Simulation summary

- AlCl3(ads) on bare monoclinic-phase HfO2(001), coverage 0.95 per nm², intact: RPA+rSE@PBEsol//r2SCAN+rVV10 (remark: not checked against measurements; counts from the monomer, though the vapour can be largely dimers; the surface is metastable, as it has a lower form; at best metastable, as a reacted form is lower in r2SCAN+rVV10) E_slab+ads − E_slab − E_ads,free -3.60 eV